Computed values

compound & space group & system & theory & remark & result \\
\hline
Al6TaTi (0 1 0) surface & C2/m & film 5.7 angstroms in thickness & DFT-PBEsol & - & work function Φ 4.4 eV \\
RuNiSi4 & P4/mmm & - & DFT-PBE & - & average volume per atom 14 Å³/atom \\
TaHgO3 & Pm-3m & neutral V_Ta center, 40-site supercell & DFT-PBE & - & average outward displacement of the defect's nearest neighbors 0.053 Å; largest displacement magnitude among host-lattice atoms 0.497 Å \\
NiCoB (0 1 0) surface & Ima2 & film 7.4 angstroms in thickness & DFT-PBEsol & - & E_surf 3.3 J/m^2 \\
FeSr2O4 & - & (001)-oriented film, film thickness ~12 Å, plane indexed on the ordered lattice & DFT-PBEsol & doubtful & DOS within ~0.2 eV of EF 0.262 states/eV per atom; spin polarization near the Fermi level -45.53 % \\
In8La6ICl & I4/m & - & DFT-PBEsol & - & DOS within ~0.4 eV of EF 0.470 states/eV per atom; excess enthalpy over a mechanical mixture of I4/mcm La3In4Cl and I4/mcm La3In4I -8.736 meV per atom \\
KAlMo2O8 & P-3m1 & neutral Mo interstitial, 36-atom cell & DFT-PBE & - & total spin moment per cell 2 μB \\
HgCdBeSe3 & P3m1 & Au_Hg center, 1 in every 4 substituted & r²SCAN+D3(BJ) & doubtful: the moment doesn't fit the electron count, so bands are partly filled on this k-mesh & total spin moment per cell 0.665 μB; maximum spin magnetic moment on a single atom 0.117 μB \\